formula; case; method; remark; C_Q (e²qQ/h) of ¹⁷O [MHz]
low-density amorphous structure of InGaZnO₄ at 4.75 grams per cubic centimetre; "O atom (bonded to 4 Zn; 3.56 Å from the defect) at interstitial H (charge -1; as a hydroxyl; nearest metals Zn at 2.6 Å, Zn at 2.6 Å, In at 2.7 Å, Ga at 2.8 Å and Ga at 3.1 Å)"; LAK on r2SCAN geometries; "such values missed their lab check; a learned potential made the glass; metals trap two of the electrons, and in HSE06 such forms are almost never as stable as charge +1"; -1.68